V_O near the a-La2O3/a-HfO2 interface, 1.2 Å into the amorphous HfO2 from interface 2, at a site bonded to 3 Hf + 1 La
functional: HSE06
remark: one site in one model; this method missed its lab check
isotropic HFCC (177Hf) of the atom with the largest spin population, charge state +1: 67.5 MHz

oxygen vacancy (V_O) in the vicinity of the HfO2/GaN(0001) interface, 3.3 Å into the amorphous HfO2 from interface 1, the Ga face, (0001), of GaN against HfO2, at a site bonded to 4 Hf
functional: HSE06
remark: one site in one model; this method missed its lab check
isotropic HFCC (177Hf) of the atom with the largest spin population, charge state -1: 199.9 MHz